Calculated properties

At the r2SCAN+rVV10 with HSE06 band edges level, an YCuS2 (100) (Pnma)/C (111) (Fd-3m) stack shows a valence offset (film less substrate) of 0.791 eV and a conduction offset (film less substrate) of -1.86 eV.

According to r2SCAN+rVV10 with HSE06 band edges, a LiCoO2 (0001) (R-3m)/HfO2 (210) (Pca21) stack has a valence offset (film less substrate) of 0.919 eV and a conduction offset (film less substrate) of -0.869 eV.

According to r2SCAN+rVV10 with HSE06 band edges, an AlP (100) (F-43m)/HfO2 (001) (P42/nmc) stack has a valence offset (film less substrate) of 3.46 eV and a conduction offset (film less substrate) of -0.576 eV.

At the r2SCAN+rVV10 with HSE06 band edges level, a SrCO3 (001) (Pnma)/RbSmSe2 (10-14) (R-3m) stack (remark: 4f levels left out) shows a valence offset (film less substrate) of -2.13 eV and a conduction offset (film less substrate) of 1.76 eV.

According to r2SCAN+rVV10 with HSE06 band edges, C2/m BaBiO3(10-1) on F-43m TiPtGe(110) has a valence offset (film less substrate) of -0.293 eV and a conduction offset (film less substrate) of -1.21 eV.

At the r2SCAN+rVV10 with HSE06 band edges level, a RbBr (100) (Fm-3m)/Si (111) (Fd-3m) stack, fit 2 shows a valence offset (film less substrate) of -3.14 eV and a conduction offset (film less substrate) of 1.11 eV.

At the r2SCAN+rVV10 with HSE06 band edges level, Fm-3m SnTe(100) on Pnma GeS(100) shows a valence offset (film less substrate) of 1.10 eV and a conduction offset (film less substrate) of -0.334 eV.

At the r2SCAN+rVV10 with HSE06 band edges level, an InBO3 (10-14) (R-3c)/LiTa3O8 (110) (C2/c) stack shows a valence offset (film less substrate) of 1.02 eV and a conduction offset (film less substrate) of 0.874 eV.

At the r2SCAN+rVV10 with HSE06 band edges level, a ScPO4 (110) (I41/amd)/SiO2 (10-10) (P3221) stack shows a valence offset (film less substrate) of -0.712 eV and a conduction offset (film less substrate) of -1.87 eV.

At the r2SCAN+rVV10 with HSE06 band edges level, a GaSb (110) (F-43m)/HfO2 (100) (P42/nmc) stack shows a valence offset (film less substrate) of 3.99 eV and a conduction offset (film less substrate) of -1.70 eV.

According to r2SCAN+rVV10 with HSE06 band edges, a CaSe (100) (Fm-3m)/Cu2HgSiTe4 (001) (I-42m) stack has a valence offset (film less substrate) of -1.02 eV and a conduction offset (film less substrate) of 1.13 eV.

According to r2SCAN+rVV10 with HSE06 band edges, a TeO2 (110) (P41212)/Ca3BiN (110) (Pm-3m) stack has a valence offset (film less substrate) of -2.36 eV and a conduction offset (film less substrate) of 1.06 eV.

At the r2SCAN+rVV10 with HSE06 band edges level, a MgTiO3 (10-14) (R-3)/ZnTe (110) (F-43m) stack shows a valence offset (film less substrate) of -3.62 eV and a conduction offset (film less substrate) of -0.392 eV.

At the r2SCAN+rVV10 with HSE06 band edges level, a PtS (112) (P42/mmc)/PrOI (001) (P4/nmm) stack (remark: 4f levels left out) shows a valence offset (film less substrate) of 1.68 eV and a conduction offset (film less substrate) of -1.07 eV.

According to r2SCAN+rVV10 with HSE06 band edges, a CaMg2As2 (0001) (P-3m1)/SrTiO3 (110) (Pm-3m) stack has a valence offset (film less substrate) of 3.01 eV and a conduction offset (film less substrate) of 1.51 eV.

At the r2SCAN+rVV10 with HSE06 band edges level, Fd-3m MgIn2S4(100) on P4/nmm LaCuOS(001) shows a valence offset (film less substrate) of -2.07 eV and a conduction offset (film less substrate) of -2.20 eV.

According to r2SCAN+rVV10 with HSE06 band edges, a BeS (110) (F-43m)/K2PtS2 (001) (Immm) stack, fit 3 has a valence offset (film less substrate) of -3.17 eV and a conduction offset (film less substrate) of -1.50 eV.

At the r2SCAN+rVV10 with HSE06 band edges level, a Ca3AsN (100) (Pnma)/Ca3GeO (121) (Imma) stack shows a valence offset (film less substrate) of -0.920 eV and a conduction offset (film less substrate) of 0.101 eV.

According to r2SCAN+rVV10 with HSE06 band edges, a Cs2PbCl6 (100) (Fm-3m)/BiVO4 (010) (Pbcn) stack has a valence offset (film less substrate) of 0.532 eV and a conduction offset (film less substrate) of -0.595 eV.

According to r2SCAN+rVV10 with HSE06 band edges, a BiO2 (100) (C2/c)/Si3N4 (10-10) (P31c) stack has a valence offset (film less substrate) of -1.19 eV and a conduction offset (film less substrate) of -5.03 eV.

At the r2SCAN+rVV10 with HSE06 band edges level, a CdF2 (110) (Fm-3m)/Si (110) (Fd-3m) stack, fit 2 shows a valence offset (film less substrate) of -4.52 eV and a conduction offset (film less substrate) of -0.408 eV. As measured, the interface of Si with CdF2 has a conduction band offset of 0.6 eV (Si's edge is the higher, film, across a thin CaF2 layer on Si(111), XPS).

According to r2SCAN+rVV10 with HSE06 band edges, a Mg2Si (111) (Fm-3m)/La2O3 (01-11) (P-3m1) stack, fit 2 has a valence offset (film less substrate) of 3.58 eV and a conduction offset (film less substrate) of -1.15 eV.

At the r2SCAN+rVV10 with HSE06 band edges level, P-4m2 InGaP2(112) [zincblende (110)] on Pnma BaCu2Se2(100) shows a valence offset (film less substrate) of -0.0654 eV and a conduction offset (film less substrate) of 0.0254 eV.

At the r2SCAN+rVV10 with HSE06 band edges level, Pmc21 AlInN2(100) [wurtzite (11-20)] on R-3m NaLuS2(10-14) shows a valence offset (film less substrate) of 0.248 eV and a conduction offset (film less substrate) of -0.485 eV.

According to r2SCAN+rVV10 with HSE06 band edges, a Bi2MoO6 (100) (Pca21)/Si (100) (Fd-3m) stack has a valence offset (film less substrate) of -2.01 eV and a conduction offset (film less substrate) of -0.0840 eV.

According to r2SCAN+rVV10 with HSE06 band edges, an Y6WO12 (10-11) (R-3)/Al2O3 (0001) (R-3c) stack has a valence offset (film less substrate) of 1.57 eV and a conduction offset (film less substrate) of -2.20 eV.

According to r2SCAN+rVV10 with HSE06 band edges, P21/c Ba2Bi2O5(100) on P-3m1 ZrS2(0001) has a valence offset (film less substrate) of -0.423 eV and a conduction offset (film less substrate) of 0.634 eV.

At the r2SCAN+rVV10 with HSE06 band edges level, Pnnm PtO2(100) on Pnma MoO3(100) shows a valence offset (film less substrate) of 1.73 eV and a conduction offset (film less substrate) of 0.644 eV.

According to r2SCAN+rVV10 with HSE06 band edges, a Bi2O2Se (101) (I4/mmm)/MgF2 (110) (P42/mnm) stack has a valence offset (film less substrate) of 5.08 eV and a conduction offset (film less substrate) of -3.61 eV.

According to r2SCAN+rVV10 with HSE06 band edges, Fm-3m LuN(100) on F-43m AlAs(110) has a valence offset (film less substrate) of -0.366 eV and a conduction offset (film less substrate) of -1.28 eV.

According to r2SCAN+rVV10 with HSE06 band edges, a KLaO2 (0001) (R-3m)/HfS2 (0001) (P-3m1) stack has a valence offset (film less substrate) of 0.894 eV and a conduction offset (film less substrate) of 4.18 eV.

According to r2SCAN+rVV10 with HSE06 band edges, a Ba5Nb4O15 (0001) (P-3m1)/Si (111) (Fd-3m) stack has a valence offset (film less substrate) of -1.74 eV and a conduction offset (film less substrate) of 1.24 eV.